First-principles data

Q: What does PBEsol give for the (100) surface plane of Al3PdSr (#107) (13.0 Å thick film)?
A: The work function is 3.84 eV.

Q: What does BEEF-vdW give for WTa2ZrC4 (#12)?
A: The calculated band gap is 0.00 eV.

Q: What does r2SCAN+rVV10 give for TaCrCa2O6 (#12) (remark: not the ground state)?
A: The largest spin moment on one atom is 2.500 μB.

Task: estimate the r2SCAN result for the (100) surface plane of SnTe3 (#129) (8.8 Å thick film) (remark: doubtful).
Answer: density of states within about 0.2 eV of the Fermi level 0.423 states/eV per atom

Task: estimate the r2SCAN result for a Br-for-O substitution in Cu2GdO4 (#88) (1/16 substitution).
Answer: density of states within about 0.4 eV of the Fermi level 0.200 states/eV per atom, spin polarisation near the Fermi level 82.09 %, net spin moment of the cell 33 μB and largest spin moment on one atom 6.770 μB

Q: What does r2SCAN-L give for Co3FeY2Si4 (#115)?
A: The density of states within about 0.4 eV of the Fermi level is 0.578 states/eV per atom.

Q: What does HSE06 give for Mo substituting for Mg in chalcopyrite MgSiP2 (I-42d) (1 in 16)?
A: The lattice constant a is 5.675 Å, the lattice constant c is 10.30 Å, the mean distance from the doped site to its 4 nearest neighbours is 2.382 Å and the change in volume per atom is -0.338 %.

Task: estimate the BEEF-vdW result for a Zr-for-Mg substitution (4-fold site) in majindeite (Mo3Mg2O8) (1/4 substitution) (remark: doubtful: this method may have relaxed the cell to another structure than the given one).
Answer: substitution energy 0.11 eV

Task: estimate the optB88-vdW result for S substituting for N in V4CP2N (P-3m1) (1 in 4) (remark: doubtful: it includes the strain energy of another functional's geometry).
Answer: substitution energy 1.47 eV

Q: What does PBEsol give for N substituting for O (site 2 of 2) in Sc2VAlO6 (R3) (16.7% N)?
A: The density of states within about 0.4 eV of the Fermi level is 0.134 states/eV per atom, the spin polarisation near the Fermi level is 90.74 %, the net spin moment of the cell is 1 μB and the largest spin moment on one atom is 0.740 μB.

Q: What does r2SCAN give for neutral C in an interstitial position in SnZn5Ca6 (#71) (24-atom supercell, elemental reference states)?
A: The formation energy is 0.84 eV.

Task: estimate the HSE06 result for a neutral native N interstitial in Al2In6N5P3 (#8) (supercell size: 32 atoms).
Answer: density of states within about 0.4 eV of the Fermi level 0.081 states/eV per atom

Q: What does r2SCAN+D3(BJ)-ATM give for a N-for-O substitution (next to 1 Bi) in BiBa2KO5 (#71) (1/20 substitution)?
A: The net spin moment of the cell is 1 μB and the largest spin moment on one atom is 0.773 μB.

Q: What does PBEsol give for Ti2NbRh3 (P4/mmm)?
A: The bulk modulus is 221 GPa.

Task: estimate the r2SCAN+D3(BJ)-ATM result for SiSSe (Cmmm).
Answer: calculated widest gap near the Fermi level 2.444 eV and calculated gap between filled and empty levels 2.444 eV

Q: What does LDA give for As substituting for Bi in Ti4C3Bi (P63/mmc) (25% As)?
A: The density of states within about 0.4 eV of the Fermi level is 0.454 states/eV per atom.

Q: What does PBEsol give for the (11-20) surface plane of Cu2AgRu (#156) (6.6 Å thick film)?
A: The net magnetic moment is 0.00 μB/atom.

Task: estimate the mBEEF result for the (10-11) surface plane of SnPd6La2 (#164) (11.6 Å thick film).
Answer: density of states within about 0.2 eV of the Fermi level 0.508 states/eV per atom

Task: estimate the SOGGA result for Pb substituting for Ta (3-fold site) in Ba5Ta4O15 (P-3m1) (1 in 4).
Answer: net spin moment of the cell 1 μB and largest spin moment on one atom 0.282 μB

Task: estimate the WC result for Ta substituting for Al in rhombohedral LaAlO3 (R-3c) (1 in 8).
Answer: net spin moment of the cell 2 μB

Q: What does PBEsol give for CdNa2BrCl3 (#38) (remark: doubtful)?
A: The hole mass (harmonic mean over directions) is 1.197 m_e.

Task: estimate the HSE06+D3(BJ) result for a sheet of MoReS3Se (Cm) (1 layer).
Answer: density of states within about 0.2 eV of the Fermi level 0.411 states/eV per atom

In the lab, WB (I41/amd) shows a formation enthalpy of -66.1 kJ/mol (tetragonal, 298 K).
Task: estimate the PET-MAD-S 1.6 (machine-learned potential) result for α-WB (I41/amd).
Answer: formation energy -0.39 eV/atom

Task: estimate the AM05 result for AlMnSc (#74).
Answer: density of states within about 0.4 eV of the Fermi level 1.088 states/eV per atom